Task: estimate the r²SCAN+U result for PbLa3W4O14 (space group C2/m).
Answer: net spin moment 0.3 μ_B/atom

Task: estimate the r²SCAN+rVV10 result for As₂Cd₂Sn (space group P3̄m1, No. 164).
Answer: net spin moment 0.0 μ_B/atom

Task: estimate the r²SCAN result for Pt3C (space group P-3) (remark: the magnetic order is undecided).
Answer: maximum local magnetic moment 0.34 μB, saturation magnetic polarisation Js 0.14 T, unsigned degree of spin polarisation at EF 14 % and energy of the lowest non-ferromagnetic order relative to the ferromagnetic state 0.0 meV per magnetic atom

Task: estimate the r²SCAN result for CaGeO₄ (space group P2/c, No. 13).
Answer: formation energy from the elements -1.9 eV per atom

Q: What does r²SCAN give for cementite-type Pd₃Si?
A: The net spin moment is 0.0 μ_B/atom.

Task: estimate the r²SCAN result for CMn₂Zn (space group P4/nmm, No. 129).
Answer: bulk modulus 132 GPa

Q: What does r²SCAN+U give for Li9MnFe6(PO4)8 (space group Pm)?
A: The average volume per atom is 10 Å³/atom.

Task: estimate the r²SCAN result for Be₄Ge₅Sb₆Te (space group F4̄3m, No. 216).
Answer: net spin moment 0.0 μ_B/atom

Q: What does r²SCAN give for Al₃NbO₆ (space group C2/c, No. 15) (NM calculation)?
A: The formation energy from the elements is -3.1 eV per atom.

Task: estimate the r²SCAN+rVV10 result for a (101̄1)-oriented Cr₃Se₂Te surface (space group R3̄m, No. 166).
Answer: surface energy per unit area 0.7 J m⁻²

Task: estimate the r²SCAN result for BaSc₂Sn₃ (space group P3̄m1, No. 164) (remark: the magnetic order is undecided).
Answer: maximum local magnetic moment 0.17 μB, saturation magnetic polarisation Js 0.02 T and unsigned degree of spin polarisation at EF 58 %

Q: What does r²SCAN give for B₃Be₅Ta₃W (space group P6̄m2, No. 187) (plane: (0 0 1), along: 1 0 0)?
A: The ideal strength τ_max for (001)[100] shear is 46.7 GPa and the shear strain corresponding to the ideal shear strength is 30 %.

Task: estimate the r²SCAN+rVV10 result for S₉Sc₄Zr₅ (space group P6̄m2, No. 187).
Answer: average voltage vs. Li down to 0.05 V 0.25 V, specific capacity Q for Li at potentials ≥ 0.05 V 522 mAh/g and ΔV/V (Li half-cell, discharged to 0.05 V) 95 %

Q: What does r²SCAN+rVV10 give for Cr₂RuSb₆ (space group Pbca, No. 61)?
A: The theoretical density is 7.49 g/cm³, the E_hull (compound itself excluded from the hull) is 164 meV per atom, the atomization energy per atom is 3.44 eV per atom and the D(EF) is 0.24 per eV per atom.

Task: estimate the r²SCAN result for HfO₅Sc₂ (space group P1̄, No. 2) (NM calculation).
Answer: theoretical density 6.04 g/cm³ and atomization energy per atom 7.28 eV per atom

Task: estimate the HSE result for HfLa₂LiO₉TiY (space group P1̄, No. 2).
Answer: computed electronic band gap 5.2 eV

Q: What does r²SCAN+rVV10 give for Ag2TiSnO6 (space group Cmmm)?
A: The maximum local magnetic moment is 0.29 μB, the saturation magnetic polarisation Js is 0.00 T, the unsigned degree of spin polarisation at EF is 0.00 % and the energy of the lowest non-ferromagnetic order relative to the ferromagnetic state is -21 meV per magnetic atom.

Task: estimate the r²SCAN+rVV10 result for Ru3S5F2 (space group R-3).
Answer: average volume per atom 14 Å³/atom

Task: estimate the r²SCAN result for Ge₂Sc₃ (space group P2₁/c, No. 14).
Answer: average volume per atom 20 Å³/atom

Task: estimate the r²SCAN+U result for FeInO₅Pt (space group P1, No. 1).
Answer: computed smallest valence-to-conduction band separation at the same k-point 1.55 eV

Task: estimate the r²SCAN+rVV10 result for BiSc₂Se₅ (space group C2/m, No. 12).
Answer: average volume per atom 26 Å³/atom

Q: What does r²SCAN give for Sr3V2MoGe3 (space group Pmm2)?
A: The theoretical density is 5.15 g/cm³, the E_hull (compound itself excluded from the hull) is 132 meV per atom, the atomization energy per atom is 3.96 eV per atom and the D(EF) is 0.33 per eV per atom.

Task: estimate the r²SCAN+rVV10 result for O₇W₂Zr (space group P2₁/c, No. 14).
Answer: average volume per atom 12 Å³/atom

Task: estimate the r²SCAN result for the (01-13) surface of Sc3Ru4Zn5 (space group P-3m1).
Answer: surface energy per unit area 1.6 J m⁻²

Q: What does r²SCAN give for YPdRuO5 (space group P2/m)?
A: The average volume per atom is 12 Å³/atom.

Q: What does r²SCAN+rVV10 give for AuInMoS4 (space group P21)?
A: The formation energy from the elements is -0.6 eV per atom.

Task: estimate the r²SCAN+U result for Cr₂O₅V (space group P1̄, No. 2).
Answer: formation energy from the elements -2.4 eV per atom

Q: What does r²SCAN give for Pt₃SiY₂ (space group P1̄, No. 2)?
A: The net spin moment is 0.0 μ_B/atom.

Q: What does r²SCAN give for Al₂B (space group P3̄m1, No. 164)?
A: The formation energy from the elements is 0.0 eV per atom.

Task: estimate the r²SCAN+rVV10 result for Nb₂S₂Se (space group P2₁/m, No. 11).
Answer: net spin moment 0.0 μ_B/atom

Task: estimate the the RPA on the spins' coupling (on r²SCAN+U's orbitals) result for CsFeO2 (space group P212121).
Answer: energy of antiparallel relative to parallel spins in the random phase approximation -356 meV per magnetic atom

Q: What does r²SCAN+DMFT at 600 K, paramagnetic give for KNiO₂ (space group C2/m, No. 12) (double counting: following, bands: r2scan, kelvin: 600)?
A: The DMFT-calculated electronic gap of the paramagnet is 1.2 eV.